DFT-r2SCAN gives SnGe in C2/m (remark: doubtful: it relaxed to a cell whose proportions differ from the given one's by over 8%) a formation energy per atom of 0.25 eV atom⁻¹.

DFT-PBEsol predicts that In2AlP2As in I-4m2 (+0.8% biaxial strain in the (001) plane) has a strain energy Es of 0.883 meV per atom and a mean in-plane stress σ∥ (positive = tensile) of 0.731 GPa.

DFT-HSE06 predicts that HgZn3Te4 in R3m has a wavenumber of the lowest-lying optical phonon at the Brillouin zone centre (negative if imaginary) of 25.22 1/cm.

PET-OMat-S (machine-learned potential) gives MoRu2Co in P4/mmm, tetragonal a K0 of 262 GPa.

DFT-PBEsol predicts that CsRbTe in P4/nmm, tetragonal (+3% biaxial strain in the (001) plane, other dimensions held) has a wavenumber of the lowest-lying optical phonon at the Brillouin zone centre (negative if imaginary) of 35.31 1/cm, a one-third of the trace of the high-frequency dielectric tensor of 3.542, a directionally averaged long-wavelength refractive index of 1.882 and an optical anisotropy Δn (ne − no) of -0.006.

r²SCAN+D3(BJ)-ATM predicts that SrAgAsO4 in Cmcm has a formation energy per atom of -1.83 eV atom⁻¹.

r²SCAN+D3(BJ) gives Sc2GeTe4 in R-3m, rhombohedral a D(E) averaged from about 0.2 eV below to about 0.2 eV above EF of 0.738 states/eV per atom.

DFT-HSE06 gives BaTa2As2O11 in R-3m, rhombohedral (+2.4% biaxial strain in the (11-20) plane) a computed minimum direct band gap of 4.334 eV.

DFT-PBEsol predicts that Cs2AcLaSeS3 in Pm, monoclinic has a computed minimum direct band gap of 2.317 eV.

DFT-PBEsol gives Al7As3Sb4 in R3m, rhombohedral a c13 of 32.55 GPa, a c33 of 118.0 GPa, a c44 of 28.21 GPa, a Poisson's ratio (Voigt–Reuss–Hill average) of 0.271, an estimated Vickers hardness (empirical correlation) of 4.870 GPa and a polycrystalline P-wave velocity of 5.038 km s⁻¹.

GLLB-SC predicts that MgCd2S3 in P3m1, trigonal (+3.6% biaxial strain in the (0001) plane) has a computed band gap Eg of 2.85 eV.

MVS gives LiNbPtZn in F-43m a directionally averaged hole effective mass (harmonic mean) of 0.236 mₑ.

r²SCAN+rVV10 gives AlN in P4_2/mnm, tetragonal (at 3 GPa) a computed band gap Eg of 4.59 eV. Measurements on AlN (phase not stated) at ambient pressure find a band gap of 6.2 eV (298 K, second group's measurement, ±0.1 eV, optical absorption).

DFT-PBEsol predicts that ordered Cs0.5Rb0.5PF4 in C2, monoclinic has a G_Hill of 4.08 GPa, an aggregate Young's modulus Y (VRH) of 11.06 GPa, a Poisson's ratio (Voigt–Reuss–Hill average) of 0.356, a polycrystalline P-wave velocity of 2.454 km s⁻¹ and a transverse wave speed cT in a polycrystalline solid of 1.160 km s⁻¹.

DFT-r2SCAN predicts that ordered Cd0.25Zn0.75Te in P-4m2, tetragonal (+1.6% biaxial strain in the (001) plane) (remark: without LO-TO splitting) has a highest-frequency Γ mode without LO–TO splitting of 186 1/cm.

DFT-r2SCAN gives NiIr3Co4 in C222 a unit-cell edge length a of 5.199 Å, a lattice constant b of 7.316 Å, a lattice parameter c of 5.171 Å, a theoretical density of 14.71 g cm⁻³ and a ⟨dNN⟩ of 2.553 Å.

DFT-r2SCAN predicts that Ca2InGaN2 in P4mm has a wavenumber of the lowest-lying optical phonon at the Brillouin zone centre (negative if imaginary) of 103.9 1/cm.

DFT-PBEsol gives VIr5 in P4/mmm a c33 of 580.0 GPa, a c44 of 240.2 GPa, a Poisson's ratio (Voigt–Reuss–Hill average) of 0.254, a polycrystalline P-wave velocity of 5.618 km s⁻¹, a transverse wave speed cT in a polycrystalline solid of 3.227 km s⁻¹ and a θD from the mean sound velocity of 444.4 K.

Stillinger-Weber (force field) predicts that ordered Cd0.5Hg0.5S0.5Te0.5 in R3m, rhombohedral (-2.4% biaxial strain in the (10-10) plane) has an average volume per atom of 28.3 A^3/atom.

SCAN+rVV10 predicts that Hf2AlC in R-3m has a formation energy per atom of -0.76 eV atom⁻¹.

rVV10 gives SnSb2S2Te2 in R3m, rhombohedral a wavenumber of the lowest-lying optical phonon at the Brillouin zone centre (negative if imaginary) of 22.63 1/cm.

DFT-PBEsol gives A15 Nb3Ge (+0.75% uniaxial strain along [110]) (remark: doubtful) a strain energy Es of -0.333 meV per atom.

DFT-PBEsol predicts that L12 VIr3 (remark: without LO-TO splitting) has a highest-frequency Γ mode without LO–TO splitting of 185 1/cm.

DFT-r2SCAN gives ordered Mg0.5Hg0.5S in Cm, monoclinic (remark: doubtful) a directionally averaged hole effective mass (harmonic mean) of 1.184 mₑ.